DFT results

(110) Zn₂Ba surface in Imma, orthorhombic, 6.3 Å film | PBEsol | surface energy γ: 0.73 J m⁻²
(100) CuAg surface in P4/nmm, tetragonal, 4.3 Å film | r²SCAN | surface energy γ: 1.34 J m⁻²
TiRh2Si in I4/mmm, (100) surface, 7.8 Å film | r²SCAN | surface energy γ: 2.30 J m⁻²
(100) AlAg₂BO₄ surface in I-4, tetragonal, 7.2 Å film | HSE06 | surface energy γ: 1.34 J m⁻²
(010) CuLaSrSe₃ surface in P2₁/m, monoclinic, 10.3 Å film | optB88-vdW (remark: doubtful: it includes the strain energy of another functional's geometry) | surface energy γ: 0.87 J m⁻²
(001) SnAg₅Sc₆ surface in Immm, orthorhombic, 21.7 Å film | vdW-DF2 (remark: doubtful: it includes the strain energy of another functional's geometry) | surface energy γ: 0.98 J m⁻²
(11-20) Al₆CuNiPt₂ surface in P3m1, trigonal, 8.3 Å film | SevenNet-0 (machine-learned potential) | surface energy γ: 1.01 J m⁻²
(100) HfSi₂C₃ surface in Imm2, orthorhombic, 6.4 Å film | PBEsol | surface energy γ: 2.10 J m⁻²
(100) AuPtLaSi₂ surface in P4/nmm, tetragonal, 6.5 Å film | SCAN+rVV10 (remark: doubtful: it includes the strain energy of another functional's geometry) | surface energy γ: 1.61 J m⁻²
(100) Ga₂CuSc₂ surface in P4/mbm, tetragonal, 6.4 Å film | HSE06 (remark: doubtful: it includes the strain energy of another functional's geometry) | surface energy γ: 1.62 J m⁻²
LaPdAuIn in R3m, (11-20) surface, 7.1 Å film | r²SCAN | surface energy γ: 0.97 J m⁻²
(110) FeSc₂Mg surface in P4/mmm, tetragonal, 6.6 Å film | LDA (remark: doubtful: it includes the strain energy of another functional's geometry) | surface energy γ: 1.55 J m⁻²
Zr4NS in I41md, (110) surface, 8.4 Å film | LDA (remark: doubtful: it includes the strain energy of another functional's geometry) | surface energy γ: 2.12 J m⁻²
rock-salt AgF in Fm-3m, (001) surface, 12.2 Å film | PBEsol | surface energy γ: 0.29 J m⁻²
(100) Si₂CGe surface in Fmm2, orthorhombic, 12.2 Å film | PET-OMat-S (machine-learned potential) | surface energy γ: 0.96 J m⁻²
(100) RbCl₃ surface in P-1, triclinic, 16.5 Å film | r²SCAN | surface energy γ: 0.07 J m⁻²
(10-10) Ru₃Cr surface in P6₃/mmc, hexagonal, 11.5 Å film | r²SCAN (remark: doubtful: the cells may be in different spin or electronic states, so their differences needn't come from the stated change) | surface energy γ: 2.67 J m⁻²
TiRhCoSn in F-43m, (110) surface, 8.7 Å film | LDA (remark: not the ground state; doubtful: it includes the strain energy of another functional's geometry) | surface energy γ: 1.69 J m⁻²
SnSi3C in R3m, (11-20) surface, 5.5 Å film | optPBE-vdW (remark: doubtful: it includes the strain energy of another functional's geometry) | surface energy γ: 0.90 J m⁻²
(001) Ru₄YP₂ surface in P4₂/mnm, tetragonal, 7.5 Å film | PBEsol | surface energy γ: 2.52 J m⁻²
(100) ZrHfCN surface in I-4m2, tetragonal, 6.9 Å film | r²SCAN+SOC (remark: doubtful: it includes the strain energy of another functional's geometry) | surface energy γ: 1.69 J m⁻²
(100) ScGeO surface in P4/nmm, tetragonal, 3.7 Å film | MACE-MPA-0 (machine-learned potential) | surface energy γ: 0.64 J m⁻²
(0001) NiFe₃ surface in R-3m, rhombohedral, 5.7 Å film | PBEsol | surface energy γ: 2.85 J m⁻²
(001) Fe₃N₂ surface in Pnma, orthorhombic, 5.5 Å film | HSE06 (remark: doubtful: it includes the strain energy of another functional's geometry) | surface energy γ: 1.64 J m⁻²
(111) CeCs₂I₆ surface in Fm-3m, cubic, 6.8 Å film | HSE06 (remark: doubtful: it includes the strain energy of another functional's geometry) | surface energy γ: 0.03 J m⁻²
(100) GaInPd₂Ca surface in P4/nmm, tetragonal, 8.7 Å film | HSEsol (remark: doubtful: it includes the strain energy of another functional's geometry) | surface energy γ: 1.03 J m⁻²
(10-10) CuY₃Mg₃Ge₂ surface in P-62m, hexagonal, 18.6 Å film | PET-MAD-S 1.6 (machine-learned potential) | surface energy γ: 1.30 J m⁻²
(001) Rh₃Sr₂Sb₄ surface in Fmmm, orthorhombic, 13.3 Å film | MACE-MPA-0 (machine-learned potential) | surface energy γ: 0.19 J m⁻²
(010) NbW₂TiO₈ surface in Cmm2, orthorhombic, 6.9 Å film | LDA (remark: doubtful: it includes the strain energy of another functional's geometry) | surface energy γ: 1.50 J m⁻²
(10-10) AlFeCu₂O₄ surface in P-3m1, trigonal, 12.2 Å film | PET-OMat-S (machine-learned potential) | surface energy γ: 0.82 J m⁻²
(10-11) LaC₈ surface in P6/mmm, hexagonal, 9.5 Å film | PET-MAD-S 1.6 (machine-learned potential) | surface energy γ: 0.82 J m⁻²
(110) AlNaFr₂Cl₆ surface in Fm-3m, cubic, 10.9 Å film | r²SCAN+rVV10 (remark: doubtful: it includes the strain energy of another functional's geometry) | surface energy γ: 0.34 J m⁻²